Q: What does r2SCAN meta-GGA give for Y₄InAl in P-6m2?
A: The ρ is 4.995 g/cm3, the average nearest-neighbor distance is 3.151 Å, the lattice constant a is 5.320 Å, the c-axis lattice parameter is 6.748 Å and the mean first-shell distance ⟨R⟩ for the Y site is 3.431 Å.

Task: estimate the r2SCAN meta-GGA result for BeZnS2 in Pmc21.
Answer: ρ 3.406 g/cm3, average nearest-neighbor distance 2.168 Å, lattice constant a 3.600 Å, unit cell dimension b 6.298 Å, c-axis lattice parameter 5.957 Å and average distance from the S site to its 4 nearest neighbors 2.225 Å

Task: estimate the r2SCAN meta-GGA result for TiPdSi in P-62m.
Answer: ρ 6.842 g/cm3, average nearest-neighbor distance 2.507 Å, lattice constant a 6.411 Å, c-axis lattice parameter 3.731 Å and average distance from the Pd site to its 12 nearest neighbors 2.756 Å

Q: What does HSE06+D3 give for Au₂SiTe₃ in Cmc2₁?
A: The ρ is 7.088 g/cm3, the average nearest-neighbor distance is 2.536 Å, the lattice constant a is 12.69 Å, the unit cell dimension b is 8.605 Å, the c-axis lattice parameter is 6.906 Å and the mean first-shell distance ⟨R⟩ for the Te site is 2.556 Å.

Task: estimate the r2SCAN meta-GGA result for In₃Al₂NSb₄ in Imm2.
Answer: ρ 5.403 g/cm3, average nearest-neighbor distance 2.445 Å, lattice constant a 4.332 Å, unit cell dimension b 21.66 Å, c-axis lattice parameter 5.892 Å and average distance from the Sb site to its 4 nearest neighbors 2.769 Å

Q: What does r2SCAN meta-GGA give for YTi₂TaO₈ in I-4m2?
A: The ρ is 5.512 g/cm3, the average nearest-neighbor distance is 1.860 Å, the lattice constant a is 6.858 Å, the c-axis lattice parameter is 6.323 Å and the average distance from the Ti site to its 4 nearest neighbors is 1.804 Å.

Task: estimate the r2SCAN meta-GGA result for MgAs2 in P21/m.
Answer: ρ 4.400 g/cm3, average nearest-neighbor distance 2.577 Å, lattice constant a 4.282 Å, unit cell dimension b 3.829 Å, c-axis lattice parameter 8.180 Å and lattice parameter β (conventional cell) 101.5 degrees

Task: estimate the HSE06 hybrid DFT result for HgAg2I4 in I-42m.
Answer: ρ 5.481 g/cm3, average nearest-neighbor distance 2.842 Å, lattice constant a 6.600 Å, c-axis lattice parameter 12.85 Å and average distance from the Hg site to its 4 nearest neighbors 2.834 Å
When HgAg2I4 (I-4) is measured, the density is 6.08 g/cm³ (powder).

Task: estimate the r2SCAN meta-GGA result for TiZr₂N in Immm.
Answer: ρ 5.995 g/cm3, average nearest-neighbor distance 2.148 Å and average distance between Ti and its 2 nearest neighbours 2.041 Å

Task: estimate the r2SCAN meta-GGA result for InB₃N₄ in Pm.
Answer: ρ 4.853 g/cm3, average nearest-neighbor distance 1.561 Å, lattice constant a 4.560 Å, unit cell dimension b 2.653 Å, c-axis lattice parameter 5.791 Å and lattice parameter β (conventional cell) 96.86 degrees

Task: estimate the DFT (PBEsol) result for PrGaSe2 in Pm.
Answer: ρ 6.761 g/cm3, average nearest-neighbor distance 2.653 Å, lattice constant a 4.029 Å, unit cell dimension b 4.172 Å, c-axis lattice parameter 5.740 Å and lattice parameter β (conventional cell) 110.3 degrees

Task: estimate the r2SCAN meta-GGA result for Ca₅As₇P in Cm.
Answer: ρ 3.864 g/cm3, average nearest-neighbor distance 2.591 Å, lattice constant a 7.152 Å, unit cell dimension b 12.33 Å, c-axis lattice parameter 7.746 Å and lattice parameter β (conventional cell) 108.0 degrees

Task: estimate the HSE06 hybrid DFT result for CaMnSi₂O₆ in R-3.
Answer: ρ 3.207 g/cm3, average nearest-neighbor distance 1.714 Å, lattice constant a 5.261 Å, c-axis lattice parameter 16.02 Å and average distance between Si and its 3 nearest neighbours 1.572 Å
Experimentally, CaMnSi2O6 (johannsenite, C2/c) has a density of 3.52 g/cm³.

Task: estimate the r2SCAN meta-GGA result for lutetium oxyfluoride in P2₁/c.
Answer: ρ 8.737 g/cm3, average nearest-neighbor distance 2.199 Å, lattice constant a 5.471 Å, unit cell dimension b 5.394 Å, c-axis lattice parameter 5.490 Å and lattice parameter β (conventional cell) 99.86 degrees

Q: What does r2SCAN meta-GGA give for NaLuPoTe in P3m1 (superlattice with a 3 + 3 repeat)?
A: The ρ is 6.970 g/cm3, the average nearest-neighbor distance is 3.122 Å, the lattice constant a is 4.400 Å, the c-axis lattice parameter is 22.79 Å, the average distance between Po and its 6 nearest neighbours is 3.201 Å and the average distance between Te and its 6 nearest neighbours is 3.147 Å.

Task: estimate the r2SCAN meta-GGA result for Cs2Sr2SbAs in P4mm.
Answer: ρ 3.919 g/cm3, average nearest-neighbor distance 3.390 Å, lattice constant a 5.594 Å, c-axis lattice parameter 8.635 Å and average distance from the Sb site to its 4 nearest neighbors 3.316 Å